PBEsol on HSE06 geometries gives Ga-site Ca adjacent to Ga-site Cd in wurtzite GaN (charge +1, spin 3/2, about C1 symmetry, nucleus: Ga with 4 N at 1.92 to 1.96 Å, 1.96 Å from the atom with the most spin, the lower in isotropic coupling's size of 2 such) (remark: a state with opposed spins is lower; the ground state is unsure; the isotropic part lacks core polarization) an isotropic ⁶⁹Ga hyperfine coupling a of -17.4 MHz and an axial ⁶⁹Ga hyperfine coupling b (A∥ = a + 2b) of 0.59 MHz.